Simulation summary

compound  symmetry  case  method  remark  result
strontium chromium nickel phosphide (SrCrNiP₂)  I4̄m2  (100)-oriented surface, t_film = 11.4 Å  GGA-PBEsol  -  work function 3.90 eV
Pt-Pd-Ni compound PtPd₂Ni₅  Pmm2  neutral palladium-on-nickel antisite defect (Pd_Ni) (site 5 of 5), 32-atom supercell, elemental reference states  GGA-PBEsol  -  formation enthalpy 0.28 eV
Sc4RuIr3  I4/mmm  neutral Ru-on-Ir antisite (site 2 of 2), 32-atom cell  r²SCAN  -  mean density of states in a window of roughly ±0.4 eV centred on EF 0.327 states/eV per atom
Nb-Mo-Ag-Al compound Nb₃Mo₃AgAl  R3  neutral silver-on-molybdenum antisite defect (Ag_Mo), 32-atom supercell, elemental reference states  r2SCAN+D3(BJ)  -  formation enthalpy 0.53 eV
UFe8Al4  I4/mmm  -  r²SCAN  doubtful  mean density of states in a window of roughly ±0.4 eV centred on EF 0.726 states/eV per atom; spin polarization ratio near the Fermi energy -43.56 %; maximum site-projected spin moment 2.739 μB
calcium gallium antimonide (Ca₄GaSb)  P4/mmm  neutral gallium-on-antimony antisite defect (Ga_Sb), calculated in a cell of 24 atoms  r²SCAN  -  mean radial displacement of the defect's first coordination shell (positive outward) -0.131 Å; largest displacement of a host atom 0.132 Å
(010) ordered MgS₀.₂Se₀.₈ surface  Immm  t_film = 10.8 Å  r2SCAN+D3(BJ)  -  calculated Eg 2.63 eV
W-Mo-Ru-Ni compound WMoRuNi  Pmm2  substitutional iron on the molybdenum site (Fe_Mo), substitution level 1/8  GGA-PBEsol  -  ΔE_sub 0.12 eV